Simulation summary

polar orthorhombic (Pca21) Hf0.5Zr0.5O2 with Sc on 6.25% of the cation sites and compensating vacancies on 1.56% of the O sites, (001) film at -3% biaxial strain, one quasi-random Hf15Zr15Sc2O63 cell, uniform polarization reversal with oxygen crossing the cation planes, through Pbcm by PBEsol (remark: the same calculation in r2SCAN+rVV10 missed its lab check; real films switch at far lower fields) → intrinsic coercive field from the maximum slope of the switching path, forward 19.3 MV/cm, intrinsic Ec from the steepest slope of the path (backward) 18.7 MV/cm
cubic indium(III) oxide, Li-for-In substitution (Li_In), charge -2, on the In site with 6 O at 2.13 to 2.23 Å, atom: O with 1 Li at 2.06 Å and 3 In at 2.13 to 2.17 Å, 2.1 Å from the defect by r2SCAN → QTAIM atomic charge of O in the ground state -1.29 e, O Bader charge variation ΔQ with respect to the perfect lattice 0.00 e
tetragonal (P42/nmc) ZrO2 co-doped with La on 6.25% and Y on 6.25% of the cation sites, with compensating vacancies on 3.12% of the O sites, relaxed lattice parameters and positions (zero stress), one Zr28La2Y2O62 SQS, no configurational averaging by r²SCAN+rVV10 → effective coordination number (ECN) of O 3.4, mean bond length of oxygen atoms 2.174 Å
Ta2N (P-31m), Cl migration by the interstitial mechanism, at rest Cl takes a site of N and pushes that atom out, in the fastest direction, within the (001) plane, under 1 bar of Cl2, as if the solution stayed dilute and no compound formed by r²SCAN + harmonic transition-state theory (remark: not checked against measurements; the lowest interstitial has a host atom off its site, which may take a high barrier to reach; the small cell strains the saddle, raising its energy; reaching this path from the most stable site may cost more) → log10 permeability in atoms/(m·s) at 100 °C -63.3, log10 permeability in atoms/(m·s) at 400 °C -27.6, log10 permeability in atoms/(m·s) at 800 °C -11.0
N in place of one Ir atom 3.5 Å below the Si-terminated IrSi(011) surface, axes b < a < c, N relaxes off the site by rev-vdW-DF2 (remark: a whole plane shifted sideways, so it may depend on the slab's size) → z(N) − z(top atoms of clean surface) -3.62 Å, off-site displacement of N 1.15 Å, distance from the nitrogen atom to its nearest silicon neighbor 1.85 Å, distance from the nitrogen atom to its nearest iridium neighbor 2.13 Å, partial charge on N from Bader analysis -1.99 e, maximum host-atom displacement 0.67 Å
InGaZnO4 in a low-density amorphous state at 5.53 g/cm³, O atom (bonded to 2 Ga and 2 Zn; 3.97 Å from the defect) at an O vacancy holding two H (charge +2; as one H on metal and a hydroxyl; the missing O was bonded to 2 In, 1 Ga and 1 Zn; nearest metals Ga at 1.7 Å, Zn at 2.0 Å, In at 2.6 Å, In at 2.9 Å and Ga at 3.1 Å) by LAK on r²SCAN geometries (remark: such values missed their lab check; a learned potential made the glass) → C_Q (e²qQ/h) of ¹⁷O 3.71 MHz
zinc orthostannate (P4122), Bi-for-Zn substitution (Bi_Zn), 4c site, 4-fold coordinated by oxygen, average site–O distance 1.99 Å by r²SCAN with HSE06 band edges (remark: a further charge may be stable) → lowest stable defect charge state 0.00 e
amorphous In-Ga-Zn-O (In:Ga:Zn = 2:1:1), O atom (neighbours Ga at 1.84 Å (which has 4 O), In at 2.15 Å (5 O), In at 2.16 Å (6 O); 3.11 Å from the defect) at an O vacancy holding one H (charge -1; as H on metal; the missing O was bonded to 2 In and 1 Ga; nearest metals Ga at 1.5 Å, In at 1.7 Å, In at 2.3 Å, Ga at 3.8 Å and In at 3.9 Å) by r2SCAN (remark: not checked against measurements; a learned potential made the glass; metals trap two of the electrons, and in HSE06 such forms are almost never as stable as charge +1; without the cell's charged background, about 0.2 eV higher per unit of positive charge; with the core hole its sign may differ) → initial-state O 1s core-level shift (CLS) from the mean O binding energy in the defect-free film -0.20 eV, initial-state chemical shift of the O 1s XPS binding energy from the same atom's defect-free value -0.37 eV
β-Si3N4(0001) surface without terminating groups, etch step *NH + HBr(g) → Br (on 1 Si) + *NH-H (HBr splitting its H-Br bond; once the site has reacted with 1 HBr), 1.50 nm² supercell by transition-state theory on rev-vdW-DF2//r²SCAN+rVV10 (remark: not checked against measurements; the surface is metastable, as it has a lower form) → log base 10 of the per-second reaction rate constant of the adsorbed species at 25 °C 11.2, log base 10 of the per-second reaction rate constant of the adsorbed species at 250 °C 12.0
methylated amorphous SiO2 (a model of SiOCH), with 2.8 Si-CH3 and 1.4 OH per nm², carrying the product of O-H* + Ru(EtCp)(dmpd) → O-Ru(EtCp)* + Hdmpd, H2 adsorbed, surface cell area 1.45 nm², p = 10 Pa by transition-state theory on optB88-vdW//r²SCAN+rVV10 (remark: not checked against measurements; one patch of a glass that a learned potential made; the precursor's own reaction is doubtful; the slab may have a lower form) → common logarithm of the fraction of sites occupied by the intact molecule at equilibrium at 250 °C, disregarding reactions -7.4
amorphous WO3 with 4.1 OH per nm² (a model of tungsten's native oxide), reaction O-H* + Ru(EtCp)2 → O-Ru(EtCp)* + EtCpH (Ru(EtCp)2 = bis(ethylcyclopentadienyl)ruthenium) at a full inhibitor layer of (dimethylamino)trimethylsilane (bound by SiMe3(NMe2) + H* → SiC3H9* + C2H7N; 2.7 per nm²), less one molecule per cell,, 1.46 nm² cell, gas at 10 Pa by transition-state theory on HSE06-D3(BJ)//r²SCAN+rVV10 (remark: not checked against measurements; no saddle was found; one patch of a glass that a learned potential made; the products lie above the transition state; with estimated vibrations) → log10 of the reactive sticking coefficient at 250 °C -27.6
gas-phase reaction Hf(CH3)2Cp2 + cyclo[OSiH2OSiH2] → Hf(OSiH2OSiH2CH3)(CH3)Cp2, second reactant: a molecular model of a siloxane ring of two Si; surface modeled: silica by PBE0-D3(BJ)//ωB97X-D3(BJ) (remark: not checked against measurements) → activation enthalpy at 298 K relative to the separated reactants on the singlet surface 4.4 kJ mol⁻¹
pristine TiN (100) facet, C atom (bonded to H, 2 C and Hf; one of 5 alike) of intact adsorbed HfCp(NMe2)3, areal coverage of 0.86 per square nanometer by RPBE ΔSCF on r²SCAN+rVV10 geometries (remark: not checked against measurements; the hole is probably overscreened in this small cell; a charge-transfer final state, so the main line may lie higher) → core-level C 1s binding-energy shift (relative to C bonded to H, 2 C and Hf in gaseous HfCp(NMe2)3, after adding the adsorbate-free surface's work function) -1.74 eV
orthorhombic Pca2_1 Hf0.5Zr0.5O2 with Al and Si on 12.5% and 6.25% of the cation sites and compensating V_O on 3.12% of the O sites, relaxed lattice parameters and positions (zero stress), one Hf13Zr13Al4Si2O62 SQS, no configurational averaging by PBEsol (remark: not checked against measurements; uncertain, as one strain is very soft) → Hill bulk modulus, BH 136 GPa, VRH shear modulus 53 GPa
tetragonal PTO (P4mm), W-for-Ti substitution (W_Ti) by r2SCAN → shortest W–O bond length, q = +2 1.76 Å, tungsten displacement from the lattice site in the +2 charge state 0.18 Å
Ge(001)-(2×1):H surface, apart from the reacting sites, reaction CH3* + H* → CH4(g) (recombinative desorption) at the two atoms of one dimer (Ge-CH3 and Ge-H), surface cell area 2.56 nm² by transition-state theory on HSE06-D3(BJ)//r²SCAN+rVV10 (remark: r2SCAN+rVV10 missed its lab check on barriers) → log10 of k in 1/s for the activated step at a temperature of 300 °C -7.3, log10 of k in 1/s for the activated step at a temperature of 400 °C -4.2, log10 of k in 1/s for the activated step at a temperature of 500 °C -1.9